Computed values

Calculations on WMo₃VC₅ in Amm2, no. 38 ([001] axis strained uniaxially by -1%) with r2SCAN meta-GGA yield a first-shell W bond distance (max.) of 2.186 Å and a strain averaged over the two transverse directions of 0.240 %.
With r2SCAN meta-GGA, we obtain for Nb₂WMo₄ in Fmm2, no. 42 a first-shell W bond distance (max.) of 3.236 Å.
With r2SCAN meta-GGA, we obtain for W2MoCo2Ni7 in C2/m (-3% biaxial strain in the (010) plane) a first-shell W bond distance (max.) of 2.604 Å and a relative change in the (010) interplanar spacing of 3.635 %.
With r²SCAN+rVV10, we obtain for W₂Mo₂SeTe₇ in Cm, no. 8 (biaxial ε_∥ = -1%, (100) plane) a first-shell W bond distance (max.) of 2.727 Å and a relative change in the (100) interplanar spacing of 0.538 %.
Calculations on Nb₁₁W in Immm, no. 71 (20 GPa) with r2SCAN meta-GGA yield a first-shell W bond distance (max.) of 2.751 Å and a ΔV/V of -8.838 %.
With r2SCAN meta-GGA, we obtain for WMoRuCu in Pmm2, no. 25 (2.5 GPa) a first-shell W bond distance (max.) of 2.750 Å and a ΔV/V of -0.893 %.
Calculations on Zr2TiWSi4 in Pm (+1.5% biaxial strain in the (001) plane) with r2SCAN meta-GGA yield a first-shell W bond distance (max.) of 2.840 Å and a relative change in the (001) interplanar spacing of -1.372 %.
With r²SCAN+D3(BJ), we obtain for NbW2S5Te in Cm (-1.5% biaxial strain in the (010) plane) a first-shell W bond distance (max.) of 2.705 Å and a relative change in the (010) interplanar spacing of 0.462 %.
With r2SCAN meta-GGA, we obtain for TaW₃ in Immm, no. 71 (biaxial ε_∥ = -3%, (100) plane) a first-shell W bond distance (max.) of 2.763 Å and a relative change in the (100) interplanar spacing of 2.562 %.
Calculations on RuWMoO8 in Cm (-0.75% biaxial strain in the (100) plane) with DFT (PBEsol) yield a first-shell W bond distance (max.) of 2.119 Å and a relative change in the (100) interplanar spacing of 0.525 %.
With HSE06 hybrid DFT, we obtain for Ca₃WO₆ in P2₁/c, no. 14 (biaxial ε_∥ = +0.5%, (100) plane) a first-shell W bond distance (max.) of 1.933 Å and a relative change in the (100) interplanar spacing of -0.359 %.
Calculations on WAu₃ in Pmmn, no. 59 ([010] axis strained uniaxially by -0.75%) with r2SCAN meta-GGA yield a first-shell W bond distance (max.) of 2.985 Å and a strain averaged over the two transverse directions of 0.269 %.
With r2SCAN meta-GGA, we obtain for W₂RuCo₅ in Amm2, no. 38 ([010] axis strained uniaxially by +1.5%) a first-shell W bond distance (max.) of 2.648 Å and a strain averaged over the two transverse directions of -0.402 %.
Calculations on VWB₄ in Pmmm, no. 47 ([100] axis strained uniaxially by +2%) with r2SCAN meta-GGA yield a first-shell W bond distance (max.) of 2.367 Å and a strain averaged over the two transverse directions of -0.467 %.
With r2SCAN meta-GGA, we obtain for WRu2Pt in Amm2 (-2% biaxial strain in the (001) plane) a first-shell W bond distance (max.) of 2.962 Å and a relative change in the (001) interplanar spacing of 2.018 %.
Calculations on W₂Mo₂Ni in P1, no. 1 (biaxial ε_∥ = +0.75%, (001) plane) with r2SCAN meta-GGA yield a first-shell W bond distance (max.) of 3.228 Å and a relative change in the (001) interplanar spacing of -0.970 %.
Calculations on WTe3 in Cmcm with r²SCAN+rVV10 yield a first-shell W bond distance (max.) of 2.868 Å.
Calculations on W3MoO12 in Pmmm (-0.8% biaxial strain in the (010) plane) with r2SCAN meta-GGA yield a first-shell W bond distance (max.) of 1.903 Å and a relative change in the (010) interplanar spacing of 0.623 %.
Calculations on MoW₆ in C2/m, no. 12 (6 GPa) with r2SCAN meta-GGA yield a first-shell W bond distance (max.) of 2.734 Å and a ΔV/V of -1.824 %.
With r²SCAN+rVV10, we obtain for WOCl₂ in C2/m, no. 12 (1.5 GPa) a first-shell W bond distance (max.) of 1.891 Å and a ΔV/V of -3.973 %.
With r2SCAN meta-GGA, we obtain for Cr₂W₅ in C2/m, no. 12 (biaxial ε_∥ = +2.4%, (010) plane) a first-shell W bond distance (max.) of 3.219 Å and a relative change in the (010) interplanar spacing of -1.636 %.
Calculations on WAlO₄ in C2/m, no. 12 (biaxial ε_∥ = +2%, (100) plane) with HSE06 hybrid DFT yield a first-shell W bond distance (max.) of 2.043 Å and a relative change in the (100) interplanar spacing of -1.919 %.
Calculations on W₃MoS₈ in Imm2, no. 44 (biaxial ε_∥ = -3%, (010) plane) with r²SCAN+D3(BJ) yield a first-shell W bond distance (max.) of 2.386 Å and a relative change in the (010) interplanar spacing of 1.160 %.
Calculations on TiWNi₂Si₂ in P2₁/m, no. 11 (7.5 GPa) with r2SCAN meta-GGA yield a first-shell W bond distance (max.) of 3.192 Å and a ΔV/V of -3.105 %.
With r²SCAN+rVV10, we obtain for NbWSe₅ in P2₁/m, no. 11 (biaxial ε_∥ = +1.6%, (100) plane) a first-shell W bond distance (max.) of 2.824 Å and a relative change in the (100) interplanar spacing of -1.559 %.
Calculations on Ta₂W₃N₅ in Amm2, no. 38 with r2SCAN meta-GGA yield a first-shell W bond distance (max.) of 2.221 Å.
With rev-vdW-DF2, we obtain for WInOBr4 in C2/m (-1.5% biaxial strain in the (100) plane) a first-shell W bond distance (max.) of 1.876 Å and a relative change in the (100) interplanar spacing of 1.068 %.
With r2SCAN meta-GGA, we obtain for VW₃O₈ in Immm, no. 71 ([001] axis strained uniaxially by -3.6%) a first-shell W bond distance (max.) of 2.065 Å and a strain averaged over the two transverse directions of 0.900 %.
Calculations on TiWMoCo in Imm2, no. 44 ([010] axis strained uniaxially by -0.5%) with DFT (PBEsol) yield a first-shell W bond distance (max.) of 3.142 Å and a strain averaged over the two transverse directions of 0.165 %.
Calculations on W₄IrPt₃ in Fmm2, no. 42 ([010] axis strained uniaxially by +1.6%) with r2SCAN meta-GGA yield a first-shell W bond distance (max.) of 2.826 Å and a strain averaged over the two transverse directions of -0.363 %.
Calculations on Zr₂W₂N₃ in C2/m, no. 12 ([100] axis strained uniaxially by -0.8%) with r2SCAN meta-GGA yield a first-shell W bond distance (max.) of 2.162 Å and a strain averaged over the two transverse directions of 0.223 %.
Calculations on HfTaW₂C₄ in C2/m, no. 12 (biaxial ε_∥ = +0.8%, (001) plane) with r2SCAN meta-GGA yield a first-shell W bond distance (max.) of 2.347 Å and a relative change in the (001) interplanar spacing of -0.459 %.